First-principles data

With HSE06 ΔSCF on r²SCAN geometries, we obtain for an O atom (neighbours Zn at 2.04 Å (which has 4 O), In at 2.08 Å (5 O), In at 2.14 Å (5 O), In at 2.16 Å (6 O)) in low-density amorphous structure of InGaZnO4 at 5.24 grams per cubic centimetre (defect-free, quenched sample 4) (remark: not checked against measurements; a learned potential made the glass) a core-level O 1s binding-energy shift (relative to its element's mean in the defect-free film) of -0.33 eV.